- wurtzite-type AlN with magnesium substituted on 8.33% and zirconium on 8.33% of the cation sites, (0001) thin film under +2% biaxial strain, one quasirandom Al$_{40}$Mg$_{4}$Zr$_{4}$N$_{48}$ supercell: r2SCAN+rVV10 mean Z* of Al normal to the c axis 2.57 e, average cc component of the Born effective charge tensor of Al 2.76 e, mean Z* of Mg normal to the c axis 1.83 e, average cc component of the Born effective charge tensor of Mg 2.10 e, mean Z* of Zr normal to the c axis 3.77 e, average cc component of the Born effective charge tensor of Zr 4.30 e
- wurtzite AlN with In on 16.7% of the cation sites, (0001) film at -1% biaxial strain, one quasi-random Al40In8N48 cell: r2SCAN+rVV10 mean Z* of Al normal to the c axis 2.55 e, average cc component of the Born effective charge tensor of Al 2.68 e, mean Z* of In normal to the c axis 2.64 e, average cc component of the Born effective charge tensor of In 2.85 e, mean Z* of N normal to the c axis -2.57 e, average cc component of the Born effective charge tensor of N -2.71 e
- wurtzite AlN with 33.3% Y on the cation sublattice, (0001) thin film under +1% biaxial strain, one quasirandom Al$_{32}$Y$_{16}$N$_{48}$ supercell: r2SCAN+rVV10 mean Z* of Al normal to the c axis 2.63 e, average cc component of the Born effective charge tensor of Al 2.73 e, mean Z* of Y normal to the c axis 3.17 e, average cc component of the Born effective charge tensor of Y 3.38 e, mean Z* of N normal to the c axis -2.81 e, average cc component of the Born effective charge tensor of N -2.94 e
- wurtzite-type AlN with calcium substituted on 33.3% and tantalum on 16.7% of the cation sites, unstressed, disorder represented by a single Al$_{24}$Ca$_{16}$Ta$_{8}$N$_{48}$ quasirandom cell: r2SCAN+rVV10 mean Z* of Al normal to the c axis 2.72 e, average cc component of the Born effective charge tensor of Al 2.76 e, mean Z* of Ta normal to the c axis 3.94 e, average cc component of the Born effective charge tensor of Ta 4.10 e, mean Z* of Ca normal to the c axis 2.16 e, average cc component of the Born effective charge tensor of Ca 2.28 e